Calculated properties

We ran HSE06+D3(BJ)//r2SCAN+rVV10 on one adsorbed lead atom on a dimerized Si(100)-(2×1) surface whose dimer atoms each carry a single hydrogen atom (remark: the same calculation in r2SCAN+rVV10 missed its lab check on metal adatoms) and found that its adatom adsorption energy, E_ads = E(slab+atom) − E(slab) − E(atom) is -2.116 eV.
We ran rev-vdW-DF2 on an isolated Cu atom on a WS2 monolayer under 3% in-plane biaxial tensile strain (remark: the same calculation in r2SCAN+rVV10 missed its lab check on metal adatoms) and found that its adatom adsorption energy, E_ads = E(slab+atom) − E(slab) − E(atom) is -1.177 eV.
When Sb_1 on clean AlN(10-10) is calculated with r2SCAN+rVV10 (remark: not checked against measurements), the adatom adsorption energy, E_ads = E(slab+atom) − E(slab) − E(atom) is -2.308 eV.
When a single Ta adatom on monolayer WSe2 under 1.5% of biaxial tension is calculated with PBEsol (remark: the same calculation in r2SCAN+rVV10 missed its lab check on metal adatoms; a closer site of lower spin may have been missed; the adatom is metastable, as it's lower once it enters or rearranges the surface), the adatom adsorption energy, E_ads = E(slab+atom) − E(slab) − E(atom) is -2.424 eV.
We ran RPBE on a single Ag adatom on TiN(111), with a full layer of NH in the places of the next N (remark: the same calculation in r2SCAN+rVV10 missed its lab check on metal adatoms; an idealized termination) and found that its adatom adsorption energy, E_ads = E(slab+atom) − E(slab) − E(atom) is -0.331 eV.
We ran HSE06+D3(BJ)//r2SCAN+rVV10 on a lone V adatom on an octahedrally coordinated (1T) HfS2 monolayer (remark: the same calculation in r2SCAN+rVV10 missed its lab check on metal adatoms; may depend on the cell and k-mesh) and found that its adatom adsorption energy, E_ads = E(slab+atom) − E(slab) − E(atom) is -3.144 eV.
When a single Ir adatom on Al(110) is calculated with RPBE (remark: the same calculation in r2SCAN+rVV10 missed its lab check on metal adatoms; the adatom is metastable, as it's lower once it enters or rearranges the surface), the adatom adsorption energy, E_ads = E(slab+atom) − E(slab) − E(atom) is -7.681 eV.
When a single Rh adatom on Pd(111) is calculated with RPBE (remark: the same calculation in r2SCAN+rVV10 missed its lab check on metal adatoms; the slab's magnetism may be an artefact), the adatom adsorption energy, E_ads = E(slab+atom) − E(slab) − E(atom) is -3.132 eV.
When a single adatom of Co on Ta(110) with one quarter of its top-layer sites taken by Sb is calculated with PBEsol (remark: the same calculation in r2SCAN+rVV10 missed its lab check on metal adatoms; the adatom is metastable, as it's lower once it enters or rearranges the surface; the adatom is partly embedded, or the surface buckles under it; functionals disagree on its spin; the added element's arrangement is assumed), the adatom adsorption energy, E_ads = E(slab+atom) − E(slab) − E(atom) is -5.159 eV.
When a lone Sb adatom on an octahedrally coordinated (1T) PtSe2 monolayer is calculated with rev-vdW-DF2 (remark: not checked against measurements), the adatom adsorption energy, E_ads = E(slab+atom) − E(slab) − E(atom) is -1.346 eV.
We ran r2SCAN+rVV10 on a single Ni adatom on monolayer 1T-PtS2 (remark: this method missed its lab check on metal adatoms) and found that its adatom adsorption energy, E_ads = E(slab+atom) − E(slab) − E(atom) is -2.923 eV.
When Na_1 on clean InP(110) is calculated with PBEsol (remark: the same calculation in r2SCAN+rVV10 missed its lab check on metal adatoms), the adatom adsorption energy, E_ads = E(slab+atom) − E(slab) − E(atom) is -1.584 eV.
We ran rev-vdW-DF2 on the Ge monomer on monolayer MoTe2 (remark: not checked against measurements; functionals disagree on its spin) and found that its adatom adsorption energy, E_ads = E(slab+atom) − E(slab) − E(atom) is -1.287 eV.
When Zn_1 on clean ZrN(100) is calculated with RPBE (remark: the same calculation in r2SCAN+rVV10 missed its lab check on metal adatoms; the program warned about an electronic state), the adatom adsorption energy, E_ads = E(slab+atom) − E(slab) − E(atom) is -0.141 eV.
We ran r2SCAN+rVV10 on an isolated Si adatom on V(110) (remark: not checked against measurements; the slab's magnetism may be an artefact) and found that its adatom adsorption energy, E_ads = E(slab+atom) − E(slab) − E(atom) is -5.214 eV.
We ran PBEsol on the O monomer on monolayer MoSe2 (remark: not checked against measurements) and found that its adatom adsorption energy, E_ads = E(slab+atom) − E(slab) − E(atom) is -3.201 eV.
We ran r2SCAN+rVV10 on an isolated C adatom on Mo(211) (remark: not checked against measurements; the slab's magnetism may be an artefact) and found that its adatom adsorption energy, E_ads = E(slab+atom) − E(slab) − E(atom) is -7.509 eV.
When an isolated Y adatom on Ag(111) is calculated with PBEsol (remark: the same calculation in r2SCAN+rVV10 missed its lab check on metal adatoms), the adatom adsorption energy, E_ads = E(slab+atom) − E(slab) − E(atom) is -3.633 eV.
When a single W adatom on Cu(111) with Ir in a quarter of its top layer is calculated with RPBE (remark: the same calculation in r2SCAN+rVV10 missed its lab check on metal adatoms; the adatom is metastable, as it's lower once it enters or rearranges the surface; the added element's arrangement is assumed), the adatom adsorption energy, E_ads = E(slab+atom) − E(slab) − E(atom) is -4.200 eV.
We ran PBEsol on a lone Pd adatom on an octahedrally coordinated (1T) ZrS2 monolayer (remark: the same calculation in r2SCAN+rVV10 missed its lab check on metal adatoms) and found that its adatom adsorption energy, E_ads = E(slab+atom) − E(slab) − E(atom) is -4.313 eV.
We ran PBEsol on a single Cu adatom on two layers of pseudomorphic Ni on Ru(0001) (remark: the same calculation in r2SCAN+rVV10 missed its lab check on metal adatoms; the adatom is metastable, as it's lower once it enters or rearranges the surface; it's partly embedded in the top layer; the added element's arrangement is assumed) and found that its adatom adsorption energy, E_ads = E(slab+atom) − E(slab) − E(atom) is -3.757 eV.
When an isolated F adatom on Zn(0001) is calculated with PBEsol (remark: not checked against measurements), the adatom adsorption energy, E_ads = E(slab+atom) − E(slab) − E(atom) is -4.366 eV.
When an isolated Si adatom on Nb(100) is calculated with r2SCAN+rVV10 (remark: not checked against measurements), the adatom adsorption energy, E_ads = E(slab+atom) − E(slab) − E(atom) is -6.928 eV.
We ran r2SCAN+rVV10 on a single Ta adatom on Pt(111) under 3% of biaxial tension (remark: this method missed its lab check on metal adatoms; the slab's magnetism may be an artefact) and found that its adatom adsorption energy, E_ads = E(slab+atom) − E(slab) − E(atom) is -8.766 eV.
We ran HSE06+D3(BJ)//r2SCAN+rVV10 on Y₁ on H-passivated diamond(111) (one H per top C atom) (remark: the same calculation in r2SCAN+rVV10 missed its lab check on metal adatoms) and found that its adatom adsorption energy, E_ads = E(slab+atom) − E(slab) − E(atom) is -0.526 eV.
When a single Ga adatom on bare anatase TiO2(101) is calculated with r2SCAN+rVV10 (remark: this method missed its lab check on metal adatoms), the adatom adsorption energy, E_ads = E(slab+atom) − E(slab) − E(atom) is -2.657 eV.
When Na_1 on clean GaN(10-10) is calculated with r2SCAN+rVV10 (remark: this method missed its lab check on metal adatoms), the adatom adsorption energy, E_ads = E(slab+atom) − E(slab) − E(atom) is -1.754 eV.
When Ru adatom on Ru(1 ML)/W(110), pseudomorphic is calculated with PBEsol (remark: the same calculation in r2SCAN+rVV10 missed its lab check on metal adatoms; the clean slab's structure differs between functionals; the added element's arrangement is assumed), the adatom adsorption energy, E_ads = E(slab+atom) − E(slab) − E(atom) is -6.400 eV.